[RPBE] 1T-TiSeS, (0001) surface: adsorption energy of H by RPBE = 0.54 eV
[r²SCAN] sodium stannate (Na2SnO3) [C2/c]: bulk modulus = 94 GPa